| Formula | Symmetry | System | Functional | Result |
|---|---|---|---|---|
| La12ScY3 | P4/mmm | neutral Y_{La} (site 3 of 5), supercell size: 32 atoms, reference: pure elements | DFT (PBEsol) | formation energy 0.03 eV |
| ordered Ga0.75Al0.25P0.5Sb0.5 | Pm | neutral P_{Sb} (next to 4 Ga), cell size N_atoms = 32 | M06-HF | calculated widest gap near the Fermi level 5.075 eV; calculated gap between filled and empty levels 5.075 eV |
| VPt4 | I4/m | (101) surface, 9.8 Å film | DFT (PBEsol) | work function 5.21 eV |
| delta-GaSe | P6_3mc | 2D form, 2-layer | r2SCAN+D3(BJ) | cleavage energy 0.26 J/m2 |